Calculated properties

4H-carborundum, Si_C-F_C pair, 4H polytype, charge 0, spin 1/2, on the quasi-cubic site of C and the quasi-cubic site of C, about C1 symmetry, nucleus: C with 4 Si at 1.86 to 1.91 Å, 1.86 Å from the atom with the most spin | DD-PBE0 on HSE06 geometries | isotropic ¹³C hyperfine coupling constant: 40.7 MHz | ¹³C anisotropic hyperfine parameter b (A∥ = a + 2b): 4.30 MHz | local spin population from Voronoi analysis: 0.062 electrons
diamond (carbon), point defect Pd_C, charge -1, spin 3/2, about Td symmetry, nucleus: C with 4 C at 1.52 to 1.54 Å, 5.06 Å from the atom with the most spin, mean of 12 alike | r2SCAN on HSE06 geometries (remark: in a test radical the isotropic part was over 25% off the all-electron value) | isotropic ¹³C hyperfine coupling constant: 2.13 MHz | ¹³C anisotropic hyperfine parameter b (A∥ = a + 2b): 0.41 MHz